DFT results

Boltzmann equation in r²SCAN+U gives Cr5P4O16 (space group P-1) a wave-like tunneling fraction of the lattice thermal conductivity at 300 K from the Boltzmann transport equation with r2SCAN+U of 12.42 % and a mean relative phonon linewidth at 300 K (r2SCAN+U) of 2.0 %.

Boltzmann equation in r²SCAN+U gives NiMn2V3As6O24 (space group R3) a wave-like tunneling fraction of the lattice thermal conductivity at 300 K from the Boltzmann transport equation with r2SCAN+U of 40.40 % and a r2SCAN+U BTE mode-averaged phonon linewidth normalized by frequency at 300 K of 4.26 %.

Boltzmann equation in r²SCAN+U gives cupric chromite (space group I41/amd) a wave-like tunneling fraction of the lattice thermal conductivity at 300 K from the Boltzmann transport equation with r2SCAN+U of 7.09 % and a r2SCAN+U BTE mode-averaged phonon linewidth normalized by frequency at 300 K of 2.55 %.

Boltzmann equation in r²SCAN+U predicts that TaNiO4 (space group I41md) has a wave-like tunneling fraction of the lattice thermal conductivity at 300 K from the Boltzmann transport equation with r2SCAN+U of 4.71 % and a r2SCAN+U BTE mode-averaged phonon linewidth normalized by frequency at 300 K of 1.77 %.